Computed values

## bixbyite In₂O₃ [Ia3̄], Ge_{In}-Mg_{In}, charge +1, spin 1/2, on the In site with 6 O at a mean 2.18 Å and the In site with 6 O at a mean 2.19 Å, about C1 symmetry, nucleus: In with 5 O at 2.09 to 2.19 Å, 2.6 Å from the atom with the most spin
PBEsol on HSE06 geometries results
remark: a lower, rearranged state exists
indium-115 quadrupole coupling constant eQV_zz/h: -127 MHz
spin-up minus spin-down electron count in the atom's Voronoi cell: 0.000 electrons